First-principles data

With r²SCAN, we obtain for BaAu2Ge2 (I4/mmm) a quadrupole coupling size (Au) of 16.2 MHz and a highest NQR line (Au) of 8.11 MHz.
With r2SCAN with HSE06 band edges, we obtain for Pr on Cd's site in Cd2BeO3 (Cmc21) (in the growth that favours it most) (remark: further charges may be stable) a formation energy with Fermi level at valence band top (charge 0) of 0.38 eV.
Calculations on monolayer SnSe on Hf(0001) with r2SCAN+rVV10 (remark: the sheet didn't stay whole) yield a spacing of 1.971 Å.
With r2SCAN+rVV10, we obtain for RbCuMnTe2 (I-4m2) a rms displacement along one axis at 298 K (Rb) of 0.151 Å, a rms displacement along one axis at 298 K (Cu) of 0.155 Å, a rms displacement along one axis at 298 K (Mn) of 0.125 Å and a rms displacement along one axis at 298 K (Te) of 0.120 Å.
With r²SCAN, we obtain for Mg2MoPt9 (P4/mmm) a quadrupole coupling size (Mo) of 0.460 MHz and a highest NQR line (Mo) of 0.138 MHz.
Calculations on the point defect Nb_Sn in rutile SnO2 (P42/mnm) (at the allowed chemical potentials that minimize its formation energy) with r2SCAN with HSE06 band edges (remark: further charges may be stable) yield a formation energy with Fermi level at valence band top (charge +1) of -2.63 eV and a formation energy with Fermi level at valence band top (charge 0) of 0.17 eV.
Calculations on electrons in SnGeTe2 (Pnma) with HSE06+SOC yield a Seebeck coefficient at 300 K (doping 1e+18 per cm³) of -456 μV/K, a Seebeck coefficient at 300 K (doping 1e+19 per cm³) of -261 μV/K, a Seebeck coefficient at 300 K (doping 1e+20 per cm³) of -97 μV/K and a Seebeck coefficient at 300 K (doping 1e+21 per cm³) of -36 μV/K.
Calculations on an InxAl1−xN (x = 0.25)/AlxGa1−xN (x = 0.0625) heterostructure, coherently strained to (0001)-oriented GaN with HSE06+SOC yield an electron barrier from the first layer into the second of 0.052 eV.
With r²SCAN, we obtain for Ni3Rh3Pt2 (Pmmm) a field gradient Vzz (Pt) of -3.47 ×10²¹ V/m² and a field gradient's asymmetry (Pt) of 0.02.
With r²SCAN, we obtain for Tl3Fe2Cl8 (P-1) a Curie Weiss temperature of -11 K.
With r²SCAN, we obtain for AgRu(SO4)2 (C2/m) (at T = 300 K) a median lifetime (heat carriers along the best direction) of 0.84 ps.
Calculations on the YOI/PbBi2Te4 vdW heterojunction with HSE06 with a spin-orbit shift yield a theoretical lower sheet's gap of 0.449 eV and a theoretical upper sheet's gap of 4.443 eV.
Calculations on ZnGaAlTe4 (I-4) with r2SCAN+SOC yield a undoped Seebeck coefficient (600 K) of -104 μV/K.
Calculations on Hf2Co3Ru (R-3m) with r2SCAN+SOC yield a magnetic anisotropy constant of 0.52 MJ/m³, a magnetic anisotropy energy of 0.094 meV per magnetic atom, a magnetic anisotropy field of 2.3 T, a magnetic hardness parameter of 1.44 and a bound on the energy product of 63 kJ/m³.
Calculations on Sr3CaSb2S (Immm) with r2SCAN+rVV10 and r2SCAN yield a hole polaron mass of 1.0 m_e.
With HSE06+SOC, we obtain for electrons in NaYO2 (C2/c) a Seebeck coefficient at 600 K (doping 1e+18 per cm³) of -544 μV/K, a Seebeck coefficient at 600 K (doping 1e+19 per cm³) of -353 μV/K, a Seebeck coefficient at 600 K (doping 1e+20 per cm³) of -202 μV/K and a Seebeck coefficient at 600 K (doping 1e+21 per cm³) of -100 μV/K.
With r²SCAN, we obtain for Pd8PtTe2 (C2/m) a field gradient Vzz (Pt) of 6.44 ×10²¹ V/m² and a field gradient's asymmetry (Pt) of 0.34.
Calculations on the point defect F_Se in cubic FeSe2 with HSE06 yield a transition level above valence band (+1/0) of 0.61 eV and a transition level below conduction band (+1/0) of 0.97 eV.
With r2SCAN+rVV10 with HSE06 band edges, we obtain for the PbF2(111) [Fm-3m]/WSe2(0001) [P63/mmc] heterojunction (remark: this method missed its lab check) a conduction offset (film less substrate) of 1.97 eV.
With r2SCAN+SOC, we obtain for LaCuOS (P4/nmm) a undoped conductivity over relaxation time (900 K) of 5.5e-05 ×10¹⁸ per Ω m s.
With r2SCAN+SOC, we obtain for Zr5Fe4Zn (P4/mmm) a magnetic anisotropy constant of 0.22 MJ/m³ and a magnetic anisotropy energy of 0.057 meV per magnetic atom.
With r²SCAN, we obtain for Mn3Ir (P4/mmm) a field gradient Vzz (Ir) of 0.82 ×10²¹ V/m², a field gradient's asymmetry (Ir) of 0.00, a quadrupole coupling size (Ir) of 16.2 MHz and a highest NQR line (Ir) of 8.08 MHz.
Calculations on GeH on PtTeSe with r2SCAN+rVV10 yield an interface dipole of -0.105 eV.
With r2SCAN+SOC, we obtain for CoRh2Pt (I-4m2) an orbital moments (spins along c, Pt) of 0.041 μB.
With r2SCAN with HSE06 band edges, we obtain for the point defect Rh_i in delafossite CuRhO2 (at the allowed chemical potentials that minimize its formation energy) a formation energy with Fermi level at valence band top (charge -1) of 5.23 eV.
Calculations on La on W's site in β-La2WO6 (P212121) (site 4a at 0.04 0.38 0.13, in the growth that favours it most) with r2SCAN with HSE06 band edges yield a formation energy with Fermi level in mid gap of 2.56 eV.
Calculations on O on F's site in Na5Hf2F13 (C2/m) (site 2d at 0 0.5 0.5, in the growth that favours it most) with r2SCAN with HSE06 band edges yield a formation energy with Fermi level at valence band top (charge 0) of 1.82 eV.
With HSE06+SOC, we obtain for Ba4Bi3SbO12 (C2/m) a undoped Seebeck coefficient with scattering by density of states (600 K) of -926 μV/K.
Calculations on AgV2Br8 (C2/m) with HSE06 yield a theoretical band gap of 0.31 eV.
With r2SCAN with HSE06 band edges, we obtain for the point defect Mn_W in YWN3 (P21/m) (reservoirs: phases into which the host would decompose) (remark: further charges may be stable) a formation energy with Fermi level in mid gap of 3.85 eV.
Calculations on AgInSeS (Cc) with r2SCAN+rVV10 yield a rms displacement at 298 K (Se, a) of 0.135 Å, a rms displacement at 298 K (Se, b) of 0.132 Å, a rms displacement at 298 K (Se, c) of 0.157 Å, a rms displacement at 298 K (S, a) of 0.136 Å, a rms displacement at 298 K (S, b) of 0.137 Å and a rms displacement at 298 K (S, c) of 0.126 Å.
With r2SCAN+U, we obtain for Fe(SO4)F (C2/c) (at T = 600 K) a lattice thermal conductivity within one 100 nm grain (a) of 3.1 W/(m K), a lattice thermal conductivity within one 100 nm grain (b) of 1.3 W/(m K) and a lattice thermal conductivity within one 100 nm grain (c) of 2.8 W/(m K).